Calculated properties

Formula	Symmetry	Case	Theory	Remark	Result
(010) Fr4RbBr5 surface	Immm	14.5 Å thick	sX-LDA	-	electron affinity 1.91 eV
YAgAl	P-62m	(10-10) surface, 12.4 Å film	r2SCAN+SOC	-	work function 3.17 eV
(010) HgZn4SeTe4 surface	Cm	4.3 Å thick	r2SCAN+rVV10	-	surface energy 0.33 J/m²
CeO2	-	(111) film, about 9 Å thick, with Se for the outermost O	HSE06 hybrid DFT	-	computed band gap 1.21 eV
Sn4SO7	R3	-	DFT (PBEsol)	doubtful	extinction coefficient at 589 nm 0.314
(100) In4PAs3 surface	Pmn21	4.3 Å thick	HSE06 hybrid DFT	-	ionization potential 5.58 eV
In4Al3P4As3	Cm	Si substituting for As (site 2 of 3), 1/9 substitution	HSE06 hybrid DFT	-	computed widest gap near the Fermi level 1.105 eV; computed gap between filled and empty levels 0.000 eV
AlB4N5	I-4	neutral Al-on-B antisite defect, 30-atom supercell, referenced to the pure elements	rSCAN	doubtful: it includes the strain energy of another functional's geometry	defect formation energy 1.19 eV
(100) K2CdGeO4 surface	I-4	11.8 Å thick	HSE06 hybrid DFT	-	computed band gap 3.63 eV
Zn2HfO4	Imma	neutral vacant Hf site, cell size N_atoms = 28	DFT-LDA	-	net spin moment of the cell 4 μB; largest spin moment on one atom 0.422 μB
Ba4AgIn	P4/mmm	(101) surface, 15.9 Å film	r2SCAN meta-GGA	-	work function 2.25 eV
Hf3TiS7Se	Cm	-	r2SCAN+D3(BJ)	-	lattice constant a 13.35 Å; lattice constant b 3.596 Å; lattice constant c 12.43 Å
(100) Zr6AuAg surface	I4/mmm	11.2 Å thick	HSE06 hybrid DFT	-	computed band gap 0.00 eV
Hf2CrRh	P4/mmm	-	DFT (PBEsol)	-	net moment 0.21 μB per atom
(110) TiCo8 surface	I4/mmm	10.5 Å thick	MEAM (force field)	-	surface energy 2.24 J/m²
(001) Pt2Au2Cu3 surface	P-1	12.3 Å thick	r2SCAN+SOC	doubtful: it includes the strain energy of another functional's geometry	surface energy 1.62 J/m²
Al2S2Se	C2/m	sheet, 1 layer	r2SCAN+D3(BJ)	-	cleavage energy 0.35 J/m²
IrCo5Al6	Cmmm	(010) surface, 12.1 Å film	r2SCAN meta-GGA	-	surface energy 2.42 J/m²
(100) CoCu5Al surface	I4mm	5.2 Å thick	PBEsol+DMFT	doubtful: the cells may differ in a second way, such as a distortion that only some of them made, so their differences needn't come from the stated change	largest lasting moment of a d shell in the paramagnet 1.461 μB; largest instantaneous moment of a d shell 1.786 μB
TiIrGe	P-6m2	(11-20) surface, 10.6 Å film	HSE06 hybrid DFT	-	density of states within about 0.2 eV of the Fermi level 0.665 states/eV per atom
(101) HfTa4Si3 surface	I4/mcm	11.3 Å thick	HSE06 hybrid DFT	-	density of states within about 0.2 eV of the Fermi level 0.425 states/eV per atom
CaSn2Br6	C2/m	2D slab, layer number N = 1	rVV10	-	electron affinity 4.10 eV
(110) LaZn4 surface	Cmcm	15.9 Å thick	DFT (PBEsol)	-	surface energy 1.09 J/m²
LiAgMoO4	I-4	-	HSE06 hybrid DFT	-	computed smallest direct gap 4.829 eV
Zn8S4Se3Te	P3m1	P substituting for S (site 3 of 4), 1 in 12	r2SCAN50	doubtful: the run may have ended in a false, metastable or unconverged electronic or spin state	computed widest gap near the Fermi level 2.594 eV; computed gap between filled and empty levels 0.000 eV; net spin moment of the cell 0.000 μB; largest spin moment on one atom 0.166 μB
Co21Ni2Pt	Immm	-	EAM (force field)	-	transverse speed of sound in a polycrystal 2.525 km/s; elastic Debye temperature 377.1 K
Au6Ag5Ge	C2/m	(010) surface, 8.6 Å film	HSE06 hybrid DFT	-	computed band gap 0.00 eV
V2MoMn	Pmma	-	r2SCAN meta-GGA	-	volume 13.0 Å³ per atom
Ta3Mo5	I4mm	Ti substituting for Ta (next to 8 Mo and 6 Ta), 1/12 substitution	optB88-vdW	doubtful: it includes the strain energy of another functional's geometry	substitution energy 0.06 eV
Co4PtNi	Pmm2	neutral Co-on-Ni antisite defect, cell size N_atoms = 36	r2SCAN meta-GGA	-	density of states within about 0.4 eV of the Fermi level 0.889 states/eV per atom; spin polarisation near the Fermi level -67.98 %; net spin moment of the cell 51.69 μB; largest spin moment on one atom 1.972 μB
La2Au4GaGe3	P-4m2	Cu substituting for Ga, 1/4 substitution	HSE06 hybrid DFT	-	substitution energy 0.59 eV
Ca8Sb5Te	I-4	neutral Sb vacancy (site 1 of 2), 28-atom cell, from the pure elements	HSE06 hybrid DFT	doubtful: it includes the strain energy of another functional's geometry	defect formation energy 1.27 eV